Calculations on ScGeTe3 (#11) with r2SCAN yield a density of states N(E) averaged over approximately EF ± 0.2 eV of 0.380 states/eV per atom.
Calculations on the (001) Zr2BN surface (#63) (4.8 Å film) with BEEF-vdW yield a density of states N(E) averaged over approximately EF ± 0.2 eV of 0.603 states/eV per atom.